Computed values

rev-vdW-DF2 run on reaction Rh(Me-amd)(CO)2* → Rh(Me-amd)(CO)* + CO* on Rh(111) precovered with 7.6 CO per nm², 1.57 nm² cell, Me-amd: N,N'-dimethylacetamidinate finished: Rh-C distance in the transition state (breaking bond) = 2.58 Å, magnitude of the transition state's imaginary frequency (rigid slab) = 57 cm-1, net Bader charge on the adsorbate in the transition state = 0.12 e, zero-point correction to the forward barrier = -0.02 eV